First-principles data

[ωB97M-V/SMD//B3LYP-D4 with no outer waters] aqueous [MoO(C2H3O2)(OH)2(H2O)2], distorted octahedral, doublet, ligand bound by 1 carboxyl O; ligand, in any protonation state: acetate: q_IAO(Mo) = 1.79 e, intrinsic atomic orbital charge on the acetate ligand = -0.59 e, IAO atomic charge of the oxido ligand = -0.57 e, average net charge per OH⁻ ligand from IAO population analysis = -0.46 e, mean IAO fragment charge per aquo ligand = 0.15 e, IAO charge on the most positive H = 0.444 e